DFT results

Zr2InAl (I-4m2), (100) surface, 6.2 Å film by LDA (remark: doubtful: it includes the strain energy of another functional's geometry) => surface energy γ 1.82 J/m2